{"compound": "surface-hydroxylated m-ZrO₂(1̄11) having 4.5 bridging hydroxyls (OH) per nm² and then taking up 4.5 HF/nm²", "system": "surface unit cell of 1.33 nm²", "method": "r²SCAN+rVV10", "remark": "a rebuilt layer, which a real surface needn't reach; from a provisional projection", "mean ICOHP per F–Zr bond, added F with 1 Zr neighbours [eV]": -5.33, "mean F-Zr bond order (ICOBI) for added F bonded to 1 Zr": 0.64}